DFT results

## antipolar orthorhombic Pbca ZrO2 with an aluminum cation fraction of 6.25% and a compensating oxygen-vacancy concentration of 1.56% of O sites, stress-free, one quasi-random Zr30Al2O63 cell
HSE06 on r2SCAN+rVV10 geometries results
remark: not checked against measurements
energy relative to the polar Pca21 phase: 15.7 meV per formula unit

## (Y, Ta)-codoped t-HfO2 (P42/nmc) with dopants on 12.5% and 12.5% of cation sites, respectively, stress-free, one quasi-random Hf24Y4Ta4O64 cell
GGA-PBEsol results
remark: the same calculation in r2SCAN+rVV10 missed its lab check
energy relative to the polar Pca21 phase: 20.2 meV per formula unit

## P21/c-phase Hf0.5Zr0.5O2 with 12.5% of cation sites Y, 6.25% of cation sites Ge and 3.12% of O sites vacant to compensate charge, stress-free, one quasi-random Hf13Zr13Y4Ge2O62 cell
r2SCAN+rVV10 results
remark: not checked against measurements
energy relative to the polar Pca21 phase: -11.9 meV per formula unit

## non-polar orthorhombic Hf0.5Zr0.5O2 (space group Pbcn) with substitutional molybdenum at 12.5% of cation sites and charge-compensating vacancies at 6.25% of cation sites, stress-free, one quasi-random Zr14Hf12Mo4O64 cell
HSE06 on r2SCAN+rVV10 geometries results
remark: not checked against measurements
energy relative to the polar Pca21 phase: -16.9 meV per formula unit

## Sc-Ta co-doped m-HfO2 (P21/c), 12.5 cat% Sc and 12.5 cat% Ta, stress-free, one quasi-random Hf24Sc4Ta4O64 cell
DFT-LDA results
remark: not checked against measurements
energy relative to the polar Pca21 phase: -50.7 meV per formula unit

## antipolar orthorhombic Pbca HfO2 with an erbium cation fraction of 6.25% and a compensating oxygen-vacancy concentration of 1.56% of O sites, stress-free, one quasi-random Hf30Er2O63 cell
HSE06 on r2SCAN+rVV10 geometries results
remark: not checked against measurements
energy relative to the polar Pca21 phase: -9.5 meV per formula unit

## antipolar orthorhombic Hf0.5Zr0.5O2 (space group Pbca) in which yttrium and titanium substitute for 6.25% and 3.12% of the cations, respectively, and 1.56% of the oxygen sites are left empty to compensate, stress-free, one quasi-random Zr15Hf14Y2TiO63 cell
r2SCAN+rVV10 results
remark: not checked against measurements
energy relative to the polar Pca21 phase: -12.0 meV per formula unit

## tetragonal (P42/nmc) HfO2 with Y on 12.5% of the cation sites, Ce on 6.25% of the cation sites and compensating vacancies on 3.12% of the O sites, stress-free, one quasi-random Hf26Y4Ce2O62 cell
DFT-LDA results
remark: the same calculation in r2SCAN+rVV10 missed its lab check; the polar phase is strongly distorted; the tetragonal cell is distorted, and is tetragonal only on average
energy relative to the polar Pca21 phase: -7.4 meV per formula unit

## La-W co-doped m-HfO2 (P21/c), 12.5 cat% La and 6.25 cat% W, stress-free, one quasi-random Hf26La4W2O64 cell
DFT-LDA results
remark: not checked against measurements; the monoclinic phase is strongly distorted
energy relative to the polar Pca21 phase: -18.6 meV per formula unit

## (Y, Nb)-codoped t-ZrO2 (P42/nmc) with dopants on 12.5% and 12.5% of cation sites, respectively, stress-free, one quasi-random Zr24Y4Nb4O64 cell
r2SCAN+rVV10 results
remark: this method missed its lab check
energy relative to the polar Pca21 phase: -23.3 meV per formula unit

## tetragonal (P42/nmc) ZrO2 with Ce on 6.25% of the cation sites, the dopants occupying adjacent cation planes in turn, normal to the b axis of the polar phase, stress-free, Zr30Ce2O64 cell
DFT-LDA results
remark: the same calculation in r2SCAN+rVV10 missed its lab check
energy relative to the polar Pca21 phase: -2.2 meV per formula unit

## P21/c-phase Hf0.5Zr0.5O2 with 6.25% of cation sites Y, 3.12% of cation sites Ce and 1.56% of O sites vacant to compensate charge, stress-free, one quasi-random Zr15Hf14Y2CeO63 cell
DFT-LDA results
remark: not checked against measurements
energy relative to the polar Pca21 phase: -23.1 meV per formula unit